{"compound": "Zr3Pd2Ni2Bi2As2", "space_group": "Pm", "system": "lattice fixed to that of Zr3Pd2Ni2Bi2Sb2", "method": "r2SCAN", "mean distance to the nearest neighbour [Å]": 2.606, "mean distance from the As site to its first shell of neighbours [Å]": 2.605}
{"compound": "ordered In4.5Ga0.5Pb", "space_group": "P4/mmm", "system": "+1.5% (010) biaxial strain, out-of-plane dimension fixed", "method": "r2SCAN", "mean distance to the nearest neighbour [Å]": 3.272, "shortest distance from Ga to its first shell of neighbours [Å]": 3.188, "longest distance from Ga to its first shell of neighbours [Å]": 3.620}